Compound & Space group & Case & Method & Remark & Result \\
\hline
A-type La2O3 & - & N incorporated on the O sublattice paired with an O vacancy defect (N_{O}–Vac_{O}) & HSE06 hybrid DFT & a level of N_O–v_O may be missing & net spin moment (charge +4) 1 μB; net spin moment (charge +2) 1 μB; net spin moment (charge +1) 0 μB; net spin moment (charge 0) 1 μB; net spin moment (charge -1) 0 μB; net spin moment (charge -2) 1 μB \\
m-HfO2 & - & Ca incorporated on the Hf sublattice paired with Ti incorporated on the Hf sublattice (Ca_{Hf}–Ti_{Hf}) & HSE06 hybrid DFT & - & net spin moment (charge -2) 0 μB; net spin moment (charge -3) 1 μB \\
theta-Al2O3 & C2/m & O vacancy & HSE06 hybrid DFT & - & net spin moment (charge +2) 0 μB; net spin moment (charge 0) 0 μB; net spin moment (charge -1) 1 μB \\
zinc-blende GaAs & F-43m & B on Ga's site next to S on As's site & HSE06 hybrid DFT & - & net spin moment (charge +1) 0 μB; net spin moment (charge 0) 1 μB \\